Calculated properties

Within vdW-DF3-opt2, NiIn5 (I4/mcm) (remark: doubtful: it includes the strain energy of another functional's geometry) is found to have a relative total energy (Pmma phase taken as zero) of 23.39 meV atom⁻¹.

Within GGA-PBEsol, RbCrTeO6 (P312) is found to have a total magnetic moment per atom of 0.1 μB per atom.